DFT results

Al segregant at the Σ3 (111)[1-10] STGB in bcc W, 0.70 nm² per solute atom; DFT (r2SCAN) (remark: this method missed its lab check); impurity segregation energy from substitutional solution in bulk tungsten, energetically most favourable site (negative if bound) -0.44 eV